First-principles data

| compound | space group | system | functional | remark | result |
|---|---|---|---|---|---|
| HfN (hafnium(III) nitride) | Fm-3m | B replacing N at the metal-centered coherent twin boundary (cations on the twin plane), (111), | r2SCAN | - | Bader charge of B (on the site nearest the fault plane) -2.20 e; distance from B to its nearest atom (on the site nearest the fault plane) 2.233 Å; Bader charge of B (far from the fault) -2.28 e; distance from B to its nearest atom (far from the fault) 2.253 Å; relaxation volume (far from the fault) 4.5 Å³ |
| Ta | Im-3m | interstitial B, most stable site, B next to 6 Ta | r2SCAN | - | Bader charge of B -1.68 e; Bader volume of B 11.1 Å³ |
| B substituted at the Ru position in non-crystalline Ru72B28 | - | mean over sites | r2SCAN | a learned potential made the glass | Bader charge of B -0.04 e; Bader volume of B 7.5 Å³; magnetic moment of B 0 μB; distance from B to its nearest atom 2.00 Å |
| one additional B atom incorporated in an amorphous W2N matrix | - | in one cell, at the highest saddle of the easiest endless path, with nearby atoms W 2.05, W 2.12, W 2.14, W 2.17, W 2.21 Å away | r2SCAN | a learned potential made the glass | Bader charge of B -0.94 e; rough partial volume of B 8.1 Å³; largest displacement of a host atom (one of W) 0.41 Å |